DFT results

Q: What does DD-r2SCAN give for a nearest-neighbor La_Hf–C_O pair in monoclinic hafnia (on the O site with 4 Hf neighbours at a mean 2.20 Å, net spin 0 μB at charge -1 and 1 μB at charge -2, in a metastable form at charge -1) (remark: a lower electronic state was found; the host also self-traps holes; such values missed their lab check)?
A: The vertical emission energy for radiative hole capture at charge state -2 is 2.12 eV and the vertical absorption energy for exciting a valence band electron to the defect at charge -1 is 3.88 eV.